Simulation summary

When neutral interstitial H in trigonal NbTaN (P-3m1, no. 164) (24-atom cell, from the pure elements) is calculated with r²SCAN+D3(BJ), the formation energy E_f is 0.09 eV.

When the (010) surface plane of monoclinic VNaCs2O4 (P21/m, no. 11) (9.2 Å film) is calculated with GGA-PBEsol, the surface energy is 0.36 J/m^2.

We ran PET-OMAD-S (machine-learned potential) on a neutral S vacancy (next to 2 Mo and 1 Ti) in orthorhombic Mo3TiS6Se2 (Pmm2, no. 25) (24-atom cell, from the pure elements) (remark: doubtful: it includes the strain energy of another functional's geometry) and found that its formation energy E_f is 2.76 eV.

When the (010) surface plane of monoclinic Mg2GeSiO6 (P21/c, no. 14) (10.1 Å film) is calculated with HISS, the calculated band gap E_g is 5.48 eV.

We ran DFT-LDA on the (010) surface plane of monoclinic Ga2RuMg (P21/c, no. 14) (11.1 Å film) and found that its mean density of states in a window of roughly ±0.2 eV centred on E_F is 0.553 states/eV per atom.

We ran OFR2 on a Zn substitutional on Ga (site 2 of 3) in monoclinic Ga3In3S2Te4 (Cm, no. 8) (1 in 9) (remark: doubtful: it includes the strain energy of another functional's geometry) and found that its substitution energy is 0.72 eV.

We ran GGA-PBEsol on CaPd3Au2 (R-3m) and found that its mean atomic volume is 16.8 A^3/atom.

When the (100) surface plane of tetragonal PtWNb6 (I4/mmm, no. 139) (11.4 Å film) is calculated with DFT-LDA, the workfunction is 4.21 eV.